Calculated properties

The (40-1) surface plane of monoclinic Sr3Pt4Cd7 [C2/m, monoclinic] was studied in r²SCAN, where its work function φ equals 2.86 eV.
Within r2SCAN+rVV10, monoclinic K3GdI6 [P21/c, monoclinic] is found to have a rigidity modulus of 5 GPa and a Young's modulus of 13 GPa.
cubic Zr3SnO8 [P-43m, cubic] was studied in an optimally tuned hybrid (PBE-based, with a spin-orbit correction), where its calculated smallest vertical gap minus fundamental gap at the optimally tuned hybrid level equals 0.05 eV.
Within r2SCAN+rVV10, ZrSnF6 [Cmme] is found to have an electron density-of-states effective mass of 6.70 m_e, a hole density-of-states effective mass of 3.08 m_e, a minimum interband spacing to the next-higher band over near-edge electron states of 0.02 eV, a m*e along the lightest axis of 0.95 m_e, a maximum directional electron effective mass of 47.93 m_e and an absolute CBM offset between spin channels of 0.00 eV.